Computed values

## As2Te3O11 (P-1), holes
HSE06 with spin–orbit coupling results
Seebeck coefficient at 600 K and a carrier concentration of 1e+18 cm⁻³: 727 μV/K
Seebeck coefficient at 600 K and a carrier concentration of 1e+19 cm⁻³: 529 μV/K
Seebeck coefficient at 600 K and a carrier concentration of 1e+20 cm⁻³: 332 μV/K
Seebeck coefficient at 600 K and a carrier concentration of 1e+21 cm⁻³: 150 μV/K